Simulation summary

| formula | case | method | remark | mean length of the bonds involved in the stretch [Å] |
|---|---|---|---|---|
| SiO2(101) (α-cristobalite, 4.9 single silanols/nm²) | band of the antisymmetric Hf-Cl stretch of Cl bonded to Hf (one mode per cell) at the reacting site after the step Ge-O-H* + HfCl4 → Ge-O-HfCl3* + HCl (earlier: GeCl4 binds at O-H and loses Cl as HCl, then H2O replaces the grafted group's Cl with OH, releasing HCl (three times)), A_cell = 1.6 nm² | rev-vdW-DF2 | the product may have lower forms | 2.434 |